DFT results

Ga5Al3N8 in Cm | PET-OMat-S (machine-learned potential) | volume 11.3 A^3/atom